formula & space group & case & theory & remark & result & experiment \\
\hline
tetragonal F6InK3 & I4/m, no. 87 & - & r2SCAN & doubtful & directionally averaged hole effective mass (harmonic mean) 4.517 m₀ & - \\
tetragonal ordered Mg0.4Hg0.4Zn0.2Te & I-4m2, no. 119 & +2% biaxial strain in the (001) plane, other dimensions held & PBEsol & - & directionally averaged hole effective mass (harmonic mean) 0.150 m₀; E_strain 6.738 meV/atom; average of the two in-plane principal stresses (tension taken as positive) 1.607 GPa & - \\
wurtzite GaP & P63mc & at 2 GPa & GLLB-SC & - & directionally averaged hole effective mass (harmonic mean) 0.310 m₀ & GaP (F-43m) at ambient pressure: hole mass 0.6 m_e (single value) \\
tetragonal AgCuF2Pb2S2 & P-4m2, no. 115 & - & LAK & - & directionally averaged hole effective mass (harmonic mean) 1.221 m₀ & - \\
zircon-type gadolinium orthovanadate & - & -1.5% biaxial strain in the (100) plane & PBEsol & doubtful & directionally averaged hole effective mass (harmonic mean) 2.322 m₀ & - \\
monoclinic MgNa4Se6Si2 & C2, no. 5 & -1% uniaxial strain along [100] & r2SCAN & doubtful & directionally averaged hole effective mass (harmonic mean) 1.338 m₀ & - \\
rhombohedral GeHfMg2O6 & R3, no. 146 & +3.6% uniaxial strain along [0001], other dimensions held & SCAN & - & directionally averaged hole effective mass (harmonic mean) 1.534 m₀ & - \\
tetragonal N2SrZr & I-42d, no. 122 & at 6 GPa & r2SCAN & - & directionally averaged hole effective mass (harmonic mean) 0.995 m₀ & - \\
tetragonal CHN & - & at 2 GPa & optB86b-vdW & doubtful & directionally averaged hole effective mass (harmonic mean) 2.166 m₀ & - \\
orthorhombic BiCsO5Sr2 & Immm, no. 71 & on the lattice of RbSr2BiO5 & PBEsol & doubtful & directionally averaged hole effective mass (harmonic mean) 2.424 m₀ & - \\
LiNbO3-type lithium metatantalate & - & -1% uniaxial strain along [1-100] & PBEsol & doubtful & directionally averaged hole effective mass (harmonic mean) 2.467 m₀ & - \\
cubic AgAs4BC4 & P-43m, no. 215 & - & PBEsol & doubtful & directionally averaged hole effective mass (harmonic mean) 2.090 m₀ & - \\
trigonal F2O6P2Si & P-3, no. 147 & - & mBEEF & - & directionally averaged hole effective mass (harmonic mean) 2.717 m₀ & - \\
trigonal CaS3Sn2 & P-3m1, no. 164 & - & r2SCAN & - & directionally averaged hole effective mass (harmonic mean) 0.208 m₀; median photon energy hν for optical transitions 3.671 eV & - \\
Li4HF3 & Pm-3m & +1.5% uniaxial strain along [111] & HLE17 & doubtful: the differences between the cells may be largely numerical noise or rounding & directionally averaged hole effective mass (harmonic mean) 3.545 m₀ & - \\
rhombohedral O6PdSb2Sr & R3, no. 146 & - & PBEsol & doubtful: two programs disagree under PBEsol & directionally averaged hole effective mass (harmonic mean) 5.492 m₀; C11 78.78 GPa; C12 106.2 GPa; C33 49.98 GPa & - \\
monoclinic C2H6Se6 & P2_1/c, no. 14 & - & rVV10 & - & directionally averaged hole effective mass (harmonic mean) 1.761 m₀ & - \\
As4Se2S3 & C2/c & -3.6% uniaxial strain along [100], other dimensions held & r2SCAN+D3(BJ) & - & directionally averaged hole effective mass (harmonic mean) 0.373 m₀; median photon energy hν for optical transitions 3.907 eV; E_strain 7.925 meV/atom; σ (uniaxial, tension positive) -2.867 GPa & - \\
rhombohedral HfO3Zn & R-3, no. 148 & - & PBEsol & doubtful & directionally averaged hole effective mass (harmonic mean) 1.607 m₀ & - \\
orthorhombic O8P2Zn3 & Cmce, no. 64 & - & PBEsol & - & directionally averaged hole effective mass (harmonic mean) 2.455 m₀ & - \\
monoclinic Cl6GePb2 & C2/m, no. 12 & on the lattice of Pb2GeBr6 & MGGAC & - & directionally averaged hole effective mass (harmonic mean) 1.953 m₀ & - \\
hexagonal scandium(III) phosphate & P6_222, no. 180 & - & TASK & doubtful & directionally averaged hole effective mass (harmonic mean) 2.740 m₀ & - \\
orthorhombic CdCs2Si & Cmcm, no. 63 & on the lattice of Cs2ZnSi & r2SCAN & - & directionally averaged hole effective mass (harmonic mean) 0.428 m₀ & - \\
monoclinic Ca4SeSr2Te5 & C2/m, no. 12 & +1% uniaxial strain along [010] & r2SCAN & - & directionally averaged hole effective mass (harmonic mean) 0.390 m₀; E_strain 0.554 meV/atom; σ (uniaxial, tension positive) 0.566 GPa & - \\
monoclinic AgBiCa2Te4 & P2/m, no. 10 & - & r2SCAN & - & directionally averaged hole effective mass (harmonic mean) 0.348 m₀; isotropic shear modulus μ (Hill approximation) 21.05 GPa; VRH-averaged elastic modulus E 54.49 GPa; VRH Poisson's ratio 0.295; longitudinal acoustic velocity (polycrystalline average) 3.481 km s⁻¹ & - \\
monoclinic CdHgPbS4Zn & Cm, no. 8 & - & r2SCAN & - & directionally averaged hole effective mass (harmonic mean) 1.179 m₀ & - \\
trigonal lithium rubidium molybdate & P31c, no. 159 & - & PBEsol & doubtful & directionally averaged hole effective mass (harmonic mean) 3.662 m₀ & - \\
rhombohedral ordered Ge1.5Si1.5N4 & R3, no. 146 & +3% uniaxial strain along [0001], other dimensions held & GLLB-SC & doubtful & directionally averaged hole effective mass (harmonic mean) 1.526 m₀ & - \\
tetragonal GePb4S5 & I4, no. 79 & - & r2SCAN & - & directionally averaged hole effective mass (harmonic mean) 0.231 m₀ & - \\
monoclinic AlO3Sb & Cm, no. 8 & on the lattice of SbGaO3 & PBEsol & doubtful: two programs disagree under PBEsol & directionally averaged hole effective mass (harmonic mean) 1.354 m₀ & - \\
tetragonal AgBGaKO4 & I-4, no. 82 & - & r2SCAN & - & directionally averaged hole effective mass (harmonic mean) 1.823 m₀ & - \\
trigonal Br7Nb3Te & P3m1, no. 156 & on the lattice of Nb3TeI7 & LDA & doubtful & directionally averaged hole effective mass (harmonic mean) 3.537 m₀ & - \\